First-principles data

Task: estimate the binary-encounter-Bethe (BEB) theory on Hartree-Fock orbitals with an ωB97M-V threshold result for gaseous ZrPhCl3 (name: trichloro(phenyl)zirconium) (remark: not checked against measurements; Hartree-Fock's electronic state may differ from DFT's).
Answer: peak total electron-impact ionization cross section 24.6 Å² and electron energy at the peak of the ionization cross section 74 eV

Q: What does binary-encounter-Bethe (BEB) theory on Hartree-Fock orbitals with an ωB97M-V threshold give for gaseous Si(NMe2)2(OEt) (name: bis(dimethylamido)(ethoxo)silicon) (remark: not checked against measurements)?
A: The peak total electron-impact ionization cross section is 25.0 Å² and the electron energy at the peak of the ionization cross section is 77 eV.

Task: estimate the binary-encounter-Bethe (BEB) theory on Hartree-Fock orbitals with an ωB97M-V threshold result for gaseous Sn(acac)2 (name: bis(acetylacetonato)tin) (remark: not checked against measurements).
Answer: peak total electron-impact ionization cross section 30.7 Å² and electron energy at the peak of the ionization cross section 80 eV

Task: estimate the binary-encounter-Bethe (BEB) theory on Hartree-Fock orbitals with an ωB97M-V threshold result for gaseous Mo(NMe2) (name: (dimethylamido)molybdenum) (remark: not checked against measurements; Hartree-Fock's electronic state may differ from DFT's).
Answer: peak total electron-impact ionization cross section 14.3 Å² and electron energy at the peak of the ionization cross section 68 eV